Computed values

Al2Pt (Fm-3m, No. 225), O at a vacancy of Pt near Pt on Al's site | r2SCAN | distance from the O defect atom to the nearest Pt site of the perfect lattice 1.27 Å